Simulation summary

Within DFT-PBEsol, the Zr2Rh (101) surface (I4/mcm) (4.2 Å thin film) is found to have an E_surf of 1.88 J/m2.
Within DFT-PBE, the Ag2CuAl (100) surface (I-4m2) (7.7 Å thin film) is found to have a work function of 4.40 eV.